First-principles data

formula  space group  functional  reflectance (450 nm) [%]  reflectance (550 nm) [%]  reflectance (633 nm) [%]  reflectance (650 nm) [%]
rhombohedral Nb2 Si1 V3  R-3m, No. 166  r2SCAN  55  63  61  61
tetragonal Cu12 Hf1  I4/mmm, No. 139  r2SCAN  63  59  65  67
monoclinic Au1 La6 Ru2  C2/m, No. 12  r2SCAN  55  57  56  57
tetragonal In1 Rh2 Ta1  I4/mmm, No. 139  r2SCAN  56  54  48  48
Ba2MgAg6In  C2/m  r2SCAN  64  71  71  70
α-YC2  -  r2SCAN  79  92  94  94
tetragonal Ge2 La1 Li1 Pd1  I-4m2, No. 119  r2SCAN  42  42  45  45
tetragonal Hf2 Ru3 Y1  P4/mmm, No. 123  r2SCAN  42  48  53  54
orthorhombic Ca2 Ge1 Pd1  Amm2, No. 38  r2SCAN  41  48  55  54
tetragonal Mn1 Si1 Tb1  P4/nmm, No. 129  r2SCAN  46  49  50  50
monoclinic Au3 Cu2 Pd2  C2/m, No. 12  r2SCAN  52  58  62  62
tetragonal Au4 Ca3 Mg1  P4/mmm, No. 123  r2SCAN  57  62  64  64
orthorhombic Cu2 Y3 Zn9  Immm, No. 71  r2SCAN  54  58  67  68
hexagonal K1 Mo3 Te3  P63/m, No. 176  r2SCAN+rVV10  43  40  38  38
trigonal Al1 Ga6 La2  P-3m1, No. 164  r2SCAN  63  65  64  63
tetragonal Ag1 Al4 Si3 Sr2  P-4m2, No. 115  r2SCAN  56  54  55  56
rhombohedral Ga4 Ni3 Rh1  R3, No. 146  r2SCAN  48  51  51  52
hexagonal B1 Ru1 Y1  P-6m2, No. 187  r2SCAN  57  51  56  56
TaNbAu4  Cmmm  r2SCAN  50  47  64  66
tetragonal In2 Mg2 Rh1  I41/amd, No. 141  r2SCAN  59  59  64  64
triclinic Mo2 Nb3 W2  P-1, No. 2  r2SCAN  59  58  61  62
orthorhombic Mg1 Sc2 Zn8  Immm, No. 71  r2SCAN  61  61  66  67
MgNiIn  Fddd  r2SCAN  53  52  56  56
rhombohedral N1 Pt1 Ti3  R-3c, No. 167  r2SCAN  45  48  49  50
tetragonal La2 Pd9 Zr1  P4/mmm, No. 123  r2SCAN  52  57  54  53
hexagonal Ag1 Au1 Zn1  P63/mmc, No. 194  r2SCAN  77  86  86  86
monoclinic Ni4 Sn1 Zn1  C2/m, No. 12  r2SCAN  44  48  57  59
ZrPt5As  P4/mmm  r2SCAN  61  56  55  54
tetragonal ordered Mg0.8Zn0.2In  P4/mmm, No. 123  r2SCAN  85  88  86  86
rhombohedral Pd12 Si6 Sr1  R-3m, No. 166  r2SCAN  46  51  51  52
tetragonal Fe1 Ni4 Rh4  I4/mmm, No. 139  r2SCAN  66  69  72  72
Ca2Pt4Ga3Sn  P-4m2  r2SCAN  54  68  68  68